Simulation summary

| compound | symmetry | theory | result |
|---|---|---|---|
| Ac₂AgUS₆ | R3 | r2SCAN+rVV10 | Ag–S nearest-neighbor distance 2.60 angstrom; U–S nearest-neighbor distance 2.60 angstrom; Ac–S nearest-neighbor distance 2.95 angstrom |
| HfRhIrZn | F4̄3m | DFT-r2SCAN | CIELAB lightness 74; CIELAB a* 9; b* 4; C* (CIELAB color) 10 |
| Mn₂Ge | P6₃/mmc | DFT-r2SCAN | N(EF) 0.41 per eV per atom |
| calcium metaborate | P6₃ | DFT-r2SCAN | average Bader volume of Ca 11.5 Å3; average Bader volume of B 1.2 Å3; average Bader volume of O 12.2 Å3 |
| Ni₅Pt₄Cu | C2/m | DFT-r2SCAN | bulk modulus K 220 GPa |
| Ba₂Eu₂Sb₂O | I4/mmm | r2SCAN+rVV10 | N(EF) 0.096 per eV per atom |
| Sr2Ag6ZnIn | C2/m | DFT-r2SCAN | mean net atomic charge of Sr from Bader analysis 1.44 e; mean net atomic charge of Ag from Bader analysis -0.48 e; mean net atomic charge of Zn from Bader analysis 0.06 e; mean net atomic charge of In from Bader analysis -0.08 e |
| Gd₂W₂O₉ | P2₁/c | DFT-HSE06 | calculated minimum direct energy gap 4.74 eV; bandgap calculated with spin–orbit coupling (SOC) 4.71 eV |
| LiCaWF₈ | I4̄ | r2SCAN+U | unsigned quadrupole coupling constant (QCC) of Ca 1.72 MHz; highest-frequency Ca NQR line 0.368 MHz; W-site Vzz 11.2 ×10²¹ V/m²; ηQ(W) 0.00 |
| Mn₄Zn₂CN | P3̄m1 | DFT-r2SCAN | worst-axis resistivity scaling figure of merit ρ0 × λ 43.6 ×10⁻¹⁶ Ω m² |
| Rb₃SbSe₃ | P2₁3 | r2SCAN+rVV10 | heat of formation -1.13 eV per atom |
| ZrRh4Zn3 | P4/mmm | DFT-r2SCAN | N(EF) 0.34 per eV per atom |